* Hg3Zn3S4Se2 in Cm, #8, Hg-site Ag (AgHg) (site 2 of 3), 1 out of 9: PBEsol+U calculated widest gap near the Fermi level 0.318 eV, calculated gap between filled and empty levels 0.000 eV
* β-CdC2O4, C-site Si (SiC), Si doping level: 25%: GW (G₀W₀@r²SCAN) calculated widest gap near the Fermi level 5.196 eV, calculated gap between filled and empty levels 5.196 eV
* Li4NbFe3O12 in P2, #3, neutral Fe monovacancy (VFe) (site 2 of 3), 40-atom supercell: r²SCAN (remark: not the ground state) calculated widest gap near the Fermi level 0.239 eV
* BaP2O4H4 in Ccce: r²SCAN+D4 calculated widest gap near the Fermi level 5.554 eV, calculated gap between filled and empty levels 5.554 eV
* Cd4SSe2Te in Amm2, neutral Se vacancy, 32-atom cell: HSE06 calculated widest gap near the Fermi level 1.556 eV, calculated gap between filled and empty levels 1.556 eV
* NaLiBe2As2 in P-3m1, #164, neutral Na monovacancy (VNa), 54-atom supercell: PBEsol calculated widest gap near the Fermi level 1.421 eV, calculated gap between filled and empty levels 0.000 eV
* AgCuInGaTe4 in I-4, #82: HSE06 calculated widest gap near the Fermi level 1.117 eV, calculated gap between filled and empty levels 1.117 eV
* Ag2S2O7 in P-1, #2, O-site Se (SeO) (site 4 of 7), Se doping level: 3.57%: HSE06 calculated widest gap near the Fermi level 3.375 eV, calculated gap between filled and empty levels 3.375 eV
* MgAl2O4 spinel in Fd-3m, #227, Mg-site Cu (CuMg), Cu doping level: 12.5%: HSE06 (remark: doubtful: the cells may differ in a second way, such as a distortion that only some of them made, so their differences needn't come from the stated change) calculated widest gap near the Fermi level 3.301 eV, calculated gap between filled and empty levels 3.301 eV
* CdCN2 in R-3m, #166, Cd-site Ga (GaCd), Ga doping level: 6.25%: TASK calculated widest gap near the Fermi level 3.120 eV, calculated gap between filled and empty levels 0.000 eV
* YSc3In3N7 in Cm, #8, neutral In monovacancy (VIn) (site 1 of 3), 42-atom supercell: HSE06 calculated widest gap near the Fermi level 1.838 eV, calculated gap between filled and empty levels 0.250 eV, net spin moment of the cell 3 μB, largest spin moment on one atom 0.423 μB
* CaGa2As2 in P63/mmc, #194, Ga-site In (InGa), 1 out of 28: r²SCAN+D4 calculated widest gap near the Fermi level 0.281 eV, calculated gap between filled and empty levels 0.281 eV
* Ba2CdSe2F2 in P-4m2, #115, neutral Se monovacancy (VSe), 28-atom supercell: PBEsol calculated widest gap near the Fermi level 0.879 eV, calculated gap between filled and empty levels 0.879 eV
* VTaO4 in P2/c, #13: HSE06 (remark: doubtful) calculated widest gap near the Fermi level 2.553 eV
* SrYCuSe3 in Cmcm: EV93 calculated widest gap near the Fermi level 1.293 eV, calculated gap between filled and empty levels 1.293 eV
* Mg14Ge5O24 in Pbam, neutral Mg vacancy (site 6 of 6), 86-atom cell: N12-SX calculated widest gap near the Fermi level 4.030 eV, calculated gap between filled and empty levels 0.893 eV, net spin moment of the cell 2 μB, largest spin moment on one atom 0.639 μB
* anatase TiO2 in I41/amd, Rh substituting for Ti, 1 in 10: HSE06 (remark: doubtful) calculated widest gap near the Fermi level 1.874 eV; vs expt.: undoped TiO2 (anatase, I41/amd): band gap 3.28 eV (commercial powder, 9 m2/g)
* Cd2Zn4S3Se3 in P3m1: r²SCAN+D4 calculated widest gap near the Fermi level 1.217 eV, calculated gap between filled and empty levels 1.217 eV
* Zr2SnPtSe8 in P3m1, #156, neutral native Se interstitial (Se_i), 36-atom supercell: HSE06+D3(BJ) calculated widest gap near the Fermi level 0.363 eV, calculated gap between filled and empty levels 0.363 eV
* Ga2S2Te in I41md, #109, Ga-site Au (AuGa), 1 out of 12: r²SCAN calculated widest gap near the Fermi level 2.186 eV, calculated gap between filled and empty levels 0.018 eV
* In2Ga5P2As5 in Cm, #8, neutral In-on-As antisite defect (InAs) (site 1 of 5), 42-atom supercell: HSE06 calculated widest gap near the Fermi level 0.644 eV, calculated gap between filled and empty levels 0.000 eV
* chalcopyrite ZnSiAs2 in I-42d, #122, Zn-site Co (CoZn), 1 out of 8: HSE06 calculated widest gap near the Fermi level 1.448 eV, calculated gap between filled and empty levels 1.448 eV, net spin moment of the cell 3 μB, largest spin moment on one atom 2.427 μB; vs expt.: undoped ZnSiAs2 (chalcopyrite, I-42d): band gap 1.7 eV (300 K, direct)
* Zr3TiO8 in Cmmm, Hf substituting for Zr (site 1 of 2), 1 in 6: HSE06 calculated widest gap near the Fermi level 4.250 eV, calculated gap between filled and empty levels 4.250 eV
* Na2MnSiO4 in Pc, #7, neutral O monovacancy (VO) (site 2 of 4), 32-atom supercell: DD-r²SCANH calculated widest gap near the Fermi level 4.871 eV, calculated gap between filled and empty levels 4.871 eV, net spin moment of the cell 20 μB, largest spin moment on one atom 4.310 μB